| Formula | Space group | Functional | Calculated minimum direct band gap [eV] | expt. |
|---|---|---|---|---|
| hafnium titanate | No. 119 | PBE | 2.545 | - |
| Ru2Si3 | Pbcn | PBE0@PBE | 1.717 | band gap = 1.1 eV (300 K) |